When the Cu_Pt defect in monoclinic PtK₂S₂ (C2/m) (1/7 substitution) is calculated with PET-OMat-S (machine-learned potential), the substitutional energy is 0.91 eV.